Calculated properties

compound & symmetry & case & method & remark & result \\
\hline
tetragonal IrIn$_{6}$ & No. 123 & (001) in-plane biaxial strain of -2% & PET-OMAD-S (machine-learned potential) & - & energy relative to the unstrained cell 6.413 meV/atom; mean in-plane stress, positive in tension -2.125 GPa \\
tetragonal CdZnGeSe$_{4}$ & No. 82 & +1.2% [100] uniaxial strain & DFT (PBEsol) & - & energy relative to the unstrained cell 0.333 meV/atom; uniaxial stress, positive in tension 0.365 GPa \\
Sc3Al2N5 & R-3m & +3% biaxial strain in the (0001) plane, other dimensions held & r2SCAN meta-GGA & - & energy relative to the unstrained cell 31.99 meV/atom; mean in-plane stress, positive in tension 15.82 GPa \\
L10 AuCu & No. 123 & -1.6% [001] uniaxial strain & DFT (PBEsol) & doubtful: the k-mesh, or the interpolation on it, may be too coarse & energy relative to the unstrained cell 1.385 meV/atom; uniaxial stress, positive in tension -1.160 GPa \\
rhombohedral Ag$_{3}$TiF$_{7}$ & No. 160 & +2% [11$\bar{2}$0] uniaxial strain & DFT (PBEsol) & - & energy relative to the unstrained cell 0.525 meV/atom; uniaxial stress, positive in tension 0.642 GPa \\
La4Ti3O12 & R-3 & -1.2% biaxial strain in the (11-20) plane & r²SCAN+rVV10+SOC & - & energy relative to the unstrained cell 3.513 meV/atom; mean in-plane stress, positive in tension -3.925 GPa \\
orthorhombic Ba$_{3}$Sn$_{2}$O$_{7}$ & No. 65 & (001) in-plane biaxial strain of +2% & DFT (PBEsol) & - & energy relative to the unstrained cell 5.786 meV/atom; mean in-plane stress, positive in tension 2.753 GPa \\
tetragonal YInAl$_{2}$N$_{4}$ & No. 82 & (001) plane strained biaxially by +4.5%, remaining dimensions unchanged & PET-OMAD-S+D3(BJ) (machine-learned potential) & - & energy relative to the unstrained cell 52.87 meV/atom; mean in-plane stress, positive in tension 13.23 GPa \\